First-principles data

Formula  Space group  System  Method  Remark  CBM effective mass [m_e]  lab value
C6H6S6  P21/c  1.5 GPa  HISS  -  1.29  -
PaRbF6  Cmme  -  r²SCAN  doubtful  7.06  -
zinc diiodide (ZnI2)  -  atomically thin sheet  r²SCAN  -  0.39  -
Kr  Fm-3m  +1% biaxial strain in the (111) plane  LDA  -  0.51  unstrained Kr (solid, Fm-3m): electron mass 0.5 m_e (from Wannier series of methyl iodide impurity, impurity absorption spectra)
YKCs2Br6  Fm-3m  ε_biax = +1.2% in the (001) plane  HSE  doubtful: two programs disagree under PBEsol  0.38  -
Na2ZnSiTe4  I-4  -  HSE  -  1.35  -
Sc2LuLaSe6  P3m1  -  GGA-PBEsol  doubtful: the cell's symmetry or starting geometry may have kept it from a lower structure  0.46  -
15R-silicon carbide  -  +1.6% strain applied along the [1-100] axis  LDA  -  0.35  unstrained SiC (15R, R3m): electron mass 1 m_e
C11H8BrN3O  P-1  4 GPa  rev-vdW-DF2  doubtful  2.37  -
Ag5FBr4  I4/mmm  -  GFN1-xTB (tight binding)  -  0.87  -
W2AlInO8  P-3m1  -  EV93  doubtful  2.99  -
CdCu2SiSe4  I-42m  -  TASK  -  0.16  -
Ca3PClBr2  P4/mmm  on the lattice of Ca3AsClBr2  optB88-vdW  -  0.42  -
zircon-type ytterbium arsenate  -  -  HSE  -  0.42  -
Sn2SeTe  -  sheet  LDA  doubtful  0.09  -
KNaPH  P3m1  +3% uniaxial strain along [11-20], other dimensions held  HSE  -  0.28  -